compound & system & method & remark & result \\
\hline
GaN(10$\bar{1}$0), bare before modification, with each of 2.0 N per nm² replaced by 3 F & in-plane supercell area: 0.99 nm2 & r2SCAN+rVV10 & - & mean Bader charge of added F bonded to 1 Ga -0.72 e; mean F-Ga bond length for added F bonded to 1 Ga 1.742 Å \\
4H-SiC(000$\bar{1}$):H (one H per top C atom) following adsorption of 6.1 HF per square nanometre & in-plane supercell area: 0.98 nm2 & r2SCAN+rVV10 & a rebuilt layer, which a real surface needn't reach; on the hexagonally stacked one of this polytype's two terraces & mean Bader charge of added H bonded to 1 C -0.01 e; mean H-C bond length for added H bonded to 1 C 1.084 Å \\
chlorine-modified α-Al$_2$O$_3$(1$\bar{1}$02) (4.1 O/nm² of the bare surface replaced, each by 2 Cl) & in-plane supercell area: 1.22 nm2 & r2SCAN+rVV10 & a rebuilt layer, which a real surface needn't reach & mean Bader charge of added Cl bonded to 2 Al -0.83 e; mean Cl-Al bond length for added Cl bonded to 2 Al 2.343 Å \\